Calculated properties

tetragonal (P42/nmc) Hf0.5Zr0.5O2 with Al on 6.25% of the cation sites, Ti on 3.12% of the cation sites and compensating vacancies on 1.56% of the O sites, stress-free, one quasi-random Zr15Hf14Al2TiO63 cell by LDA (remark: the same calculation in r2SCAN+rVV10 missed its lab check; the tetragonal cell is distorted, and is tetragonal only on average) → mean static k value at fixed strain 29.5, lowest principal static dielectric constant at constant strain 20.9, intermediate principal value of the clamped static dielectric tensor 32.0, largest principal static dielectric constant at fixed strain 35.6
amorphous ternary oxide containing indium and zinc in a mole ratio of 1 to 2, Zn atom (bonded to 4 O and 1 H; to 5 O without the defect; 1.93 Å from the defect) at an O vacancy holding two H (charge 0; as two H on metals; the missing O was bonded to 2 In and 2 Zn; nearest metals In at 2.1 Å, Zn at 2.2 Å, Zn at 2.4 Å, In at 2.8 Å and Zn at 3.0 Å) by HSE06 on r2SCAN geometries (remark: such values missed their lab check; a learned potential made the glass; includes a lasting rearrangement of the glass) → electric quadrupole interaction constant C_Q(⁶⁷Zn) 10.0 MHz
interstitial hydrogen near the interface of a HfO2/SiO2 stack on Si0.75Ge0.25(001) strained to the Si lattice, a-SiO2 region, 1.3 Å from interface 1 (top face of Si0.75Ge0.25(001) facing SiO2), 1×Si at q = +1, 1×Si at q = -1 by r2SCAN (remark: one site in one model; a metastable level in HSE06; its rebonding leaves an atom further out short of a bond; not converged with the cell's size; the same calculation in HSE06 missed its lab check) → defect transition level (+1/0) above EV of Si0.75Ge0.25 0.05 eV
nitrided SiO2/4H-SiC (polar faces), O vacancy with added 2 H (charge +2; 1.3 Å into the amorphous SiO2 from the interface at the Si face (0001) of 4H-SiC; nearest its centre are Si at 1.4 Å, H at 1.6 Å and O at 1.7 Å) in a stack by PBEsol on HSE06 geometries (remark: atoms' shifts narrowly missed their lab check; one small model of the interface) → defect-induced initial-state Si 2p CLS of a single atom at 1.4 Å from the centre of the defect 0.13 eV, defect-induced initial-state O 1s CLS of a single atom at 1.7 Å from the centre of the defect 0.68 eV, defect-induced initial-state O 1s CLS of a single atom at 1.8 Å from the centre of the defect 0.35 eV, defect-induced initial-state N 1s CLS of a single atom at 2.0 Å from the centre of the defect 0.62 eV, defect-induced initial-state Si 2p CLS of a single atom at 2.5 Å from the centre of the defect 0.42 eV, defect-induced initial-state Si 2p CLS of a single atom at 2.8 Å from the centre of the defect 0.72 eV
the aqueous cleavage of the Si-O bond of Si(OH)2F-OSiH3 (a cluster model of SiO2) by water, 6 further explicit waters, in pure water, associative path by ωB97M-V/SMD//B3LYP-D4 (remark: this method missed its lab check; in ωB97M-V/SMD it lies below a neighboring minimum, so is no barrier from that side) → relative Gibbs energy of TS2 (hydrogen transfer, 25 °C, separated reactants as zero) 39.1 kJ/mol, free energy of the third activated complex (H transfer) relative to the sum of the individual reactant free energies at 25 °C 46.5 kJ/mol, relative Gibbs energy of TS4 (Si-O bond breaking, 25 °C, separated reactants set to zero) 45.5 kJ/mol
adsorbate-free Al(111), Hf atom (bonded to 3 N and 5 C) of intact adsorbed HfCp(NMe2)3, coverage = 0.91/nm2 by r2SCAN on r2SCAN+rVV10 geometries (remark: the hole is probably overscreened in this small cell; a charge-transfer final state, so the main line may lie higher) → net Bader charge of the core-ionized hafnium atom, core-hole charge included 2.07 e, increase in the adsorbate's Bader electron population with the core hole (an overestimate of the charge transfer) 0.84
Al-La compound Al2La in Fd-3m, aluminum atoms randomly occupying lanthanum lattice sites, La-site fraction 18%, overall site fraction 5.9/100, no phonons, direction-averaged by r2SCAN + Kubo-Greenwood on PBEsol geometries → ρ_res 93.8 μΩ-cm, ρ_res/c (c = defect concentration) 16 μΩ cm per % of sites
adsorbate-free Co(0001), C atom (bonded to 3 H and N; one of 6 alike) of intact adsorbed SiH(NMe2)3, coverage = 1.19/nm2 by r2SCAN ΔSCF on r2SCAN+rVV10 geometries (remark: not checked against measurements; at best metastable, as a reacted form is lower) → initial-state part of the C 1s shift (relative to C bonded to 3 H and N in gaseous SiH(NMe2)3, after adding the adsorbate-free surface's work function) 1.51 eV
wurtzite GaN doped with 33.3% Lu on the cation sites, (0001) film, -3% biaxial strain, Ga32Lu16N48 SQS cell, homogeneous polarization switching via the h-BN-like structure by r2SCAN+rVV10 (remark: not checked against measurements) → ΔEsw (switching barrier) 483.5 meV per formula unit, energy of the polarization-reversed state with respect to the starting state, for a fixed dopant arrangement 2.8 meV per formula unit, spontaneous polarization Ps (half the switched charge along c) 126.3 μC/cm2
amorphous multicomponent oxide with In, Ga and Zn cations in a mole ratio of 3:2:1, In atom (bonded to 5 O at 2.06 to 2.27 Å), no defects, quench #8 by HSE06 on r2SCAN geometries (remark: such values missed their lab check, which had only other elements; a learned potential made the glass) → ¹¹⁵In quadrupole coupling C_Q (eQV_zz/h) 396 MHz
interstitial B at the Si-terminated NiSi2(111) ∥ Ta-terminated WC-prototype TaN(0001) coincidence interface, 1 solute per 0.88 nm², 7:12 surface unit cell match, twist angle 10.9°, TaN strain -1% and -1% by RPBE (remark: not checked against measurements; an idealized interface, with no sites tried inside the TaN) → ground-state-site segregation energy from an interstitial site in bulk NiSi2 (negative if energetically favourable) -3.01 eV
monolayer of MoS2, then modified (S replaced by 2 O: 2.9 per nm²), recoil ejection of SO from the surface, outward momentum normal to the surface imparted to the entire SO moiety, attached via 2 S–O bonds with its S lying 0.87 Å beneath the topmost atom, 1.40 nm² simulation cell, 0 K by r2SCAN molecular dynamics (remark: not checked against measurements) → estimated outward translational kinetic energy of emitted SO2 far from the surface, given a recoil of 2.528 eV 0.24 eV, estimated outward translational kinetic energy of emitted SO2 far from the surface, given a recoil of 2.695 eV 0.47 eV, estimated outward translational kinetic energy of emitted SO2 far from the surface, given a recoil of 3.148 eV 0.53 eV, estimated outward translational kinetic energy of emitted SO2 far from the surface, given a recoil of 5.246 eV 2.45 eV
α-cristobalite SiO2(101) with a single-silanol density of 4.9 nm⁻², band of the bend of OH bonded to Si (mixed with the Si-O stretch of OH bonded to Si; motion of the slab's own bonds; the lower in wavenumber of 2 such; 2 modes per cell) at the reacting site before the step O-HfCl3* + glycol → O-HfCl2(OCH2CH2OH)* + HCl (earlier: HfCl4 binds at O-H and loses Cl as HCl), 1.6 nm² per periodic cell by rev-vdW-DF2 (remark: such values missed their lab check in r2SCAN+rVV10; less sure, as it couples to atoms that were held) → intensity-weighted band center in the harmonic approximation 843 cm^-1
HfSiO4 in I4_1/amd, Si antisite on the Hf site paired with substitutional B on the Si site, ground-state configuration in each charge state by HSE06 (remark: the pair may not be bound; not checked against measurements) → change in defect formation energy at -1.5% volumetric strain under hydrostatic deformation, charge state -3, Fermi level at the VBM 116 meV, change in defect formation energy at +1.5% volumetric strain under hydrostatic deformation, charge state -3, Fermi level at the VBM -148 meV, formation enthalpy change of the defect in charge state -3 with -2% equibiaxial strain in the (001) plane, Fermi energy at the valence-band edge 166 meV, formation enthalpy change of the defect in charge state -3 with +2% equibiaxial strain in the (001) plane, Fermi energy at the valence-band edge -364 meV, change in defect formation energy at -1% strain under uniaxial stress along [100] for charge state -3, most favorable orientation, Fermi level at the VBM 46 meV, change in defect formation energy at +1% strain under uniaxial stress along [100] for charge state -3, most favorable orientation, Fermi level at the VBM -79 meV
bare monoclinic HfO2(001), surface Hf atom (bonded to 5 O, and to Cl of the adsorbate; 0.9 Å below the adsorbate-free surface's top heavy atom; Hf-O 1.93 to 2.18 Å, Hf-adsorbate Cl 2.79 Å) beside reacted Si2Cl6 (split into Cl4Si2 (on O) and 2 × Cl (on Hf)), coverage 0.95 per nm² by HSE06 ΔSCF on r2SCAN+rVV10 geometries (remark: its lab check passed, but had no case like this; the surface is metastable, as it has a lower form; its calibration, in a metal, may not carry over; other products may be lower; less sure for a transition metal in a compound) → Hf 4f7/2 binding energy (referenced to the vacuum level of the adsorbate-free surface, calibrated to one measured line) 22.30 eV
Bi on Ta's site in amorphous Ru37Ta37N26, mean over sites by RPBE on r2SCAN geometries (remark: not checked against measurements; a learned potential made the glass; only 2 sites gave a value; sites were chosen for an easy hop of the host's atom) → activation barrier for a jump into an adjacent vacant Ta site 0.65 eV
hydroxylated bixbyite In2O3(111), with 3.4 bridging OH per nm², surface In atom (bonded to 5 O, and to O of the adsorbate; 1.4 Å below the adsorbate-free surface's top heavy atom; one of 2 alike) beside the adsorbed product of the step OH* + MeOH → OMe* + H2O, coverage 0.56 per nm² by HSE06 ΔSCF on r2SCAN+rVV10 geometries (remark: its calibration, in a metal, may not carry over; the product may have lower forms) → In 3d5/2 binding energy (referenced to the vacuum level of the adsorbate-free surface, calibrated to one measured line) 448.45 eV
amorphous ternary oxide containing indium and zinc in a mole ratio of 1 to 1, O atom (bonded to 2 In and 2 Zn at 1.98 to 2.12 Å), no defects, quench #5 by HSE06 on r2SCAN geometries (remark: such values missed their lab check; a learned potential made the glass) → ¹⁷O NMR quadrupolar coupling parameter C_Q 3.52 MHz
A-La2O3, substitutional Zr on the La site paired with substitutional Hf on the La site, charge +2, on the O site with 4 La at 2.37 to 2.45 Å, atom: Zr with 5 O at 2.01 to 2.16 Å, part of the defect by r2SCAN → ground-state Bader charge of Zr 2.55 e
W2N (tungsten nitride) in I4_1/amd, freestanding 0.75-nm-thick (101)-oriented thin film, T = 300 K, J ∥ [1-1-1], thickness 12 atomic layers, W outermost on both faces, cuts 0.94 Å above the N/W layer beneath by PBEsol + non-self-consistent spin-orbit coupling on rescaled r2SCAN geometries (remark: not checked against measurements; functionals differ widely on its moments) → ballistic Landauer conductance per unit width at μ − EF = -0.2 eV 3.83 G₀/nm, ballistic Landauer conductance per unit width at μ − EF = -0.1 eV 3.75 G₀/nm, ballistic Landauer conductance per unit width at μ − EF = +0.1 eV 4.31 G₀/nm, ballistic Landauer conductance per unit width at μ − EF = +0.2 eV 2.74 G₀/nm
gas-phase ion-pair formation e⁻ + CoH(cod) → Co(cod)⁺ + H⁻ + e⁻, cod: 1,5-cyclooctadiene by ωB97M-V//ωB97X-D3(BJ) (remark: not checked against measurements; a ground state's spin is unsure) → 0 K thermochemical limit for the reaction 7.17 eV
Ta4N5 (tantalum nitride) in I4/m, substitutional Ge on the N site, most favorable crystallographically distinct site, rich conditions limited only by the pure elements or spontaneous vacancies, no other intermetallics or compounds included by RPBE on r2SCAN geometries (remark: not checked against measurements) → dissolution energy of Ge from bulk Ge (Ta-rich) 3.29 eV, dissolution energy of Ge from bulk Ge (N-rich) 4.70 eV
B1-phase Zn0.67Mg0.33O with Ti occupying 4.17% of the cation sites and 4.17% of the cation sites vacant for charge compensation, fully relaxed, single Zn28Mg16Ti2O48 SQS by LDA (remark: not checked against measurements) → lattice parameter a 4.194 Å
substitutional S at the Si site 3.8 Å below the Co/Si-terminated CoSi2(110) surface by r2SCAN+rVV10 on rescaled rev-vdW-DF2 geometries (remark: the same calculation in rev-vdW-DF2 missed its lab check on pure metals) → S-for-Si substitutional energy with μ(S) = E(H2S, gas) − E(H2, gas) and μ(Si) = E(solid Si) per atom 0.92 eV